Pt3In3Sn4 (Im-3m), (211) surface / DFT (r2SCAN) / E$_{surf}$ 0.5 J m-2
(311)-oriented Cd1 In2 S2 Se2 surface (No. 216) / DFT (r2SCAN) / E$_{surf}$ 0.4 J m-2
(101)-oriented In6 N4 Ni13 Pd4 Pt1 surface (No. 123), NSP calculation / DFT (r2SCAN) / E$_{surf}$ 1.4 J m-2
Ca8Hf3GeO16 (P21/m), (11-1) surface / DFT (r2SCAN) / E$_{surf}$ 1.3 J m-2